a free-standing (100) film of 6 cation layers cut from polar orthorhombic (Pca21) ZrO2, polar axis c, 1×2 cell, bare, doped with 2 Ga for Zr and 1 O vacancy per 51 Å² cell, dopants in the middle layers by r2SCAN+rVV10 (remark: not checked against measurements; the doped film is only metastable) => solution energy (taking up β-Ga2O3 and giving off monoclinic ZrO2) 1.060 eV per Ga, magnitude of the change on doping in the vacuum-level step 0.67 eV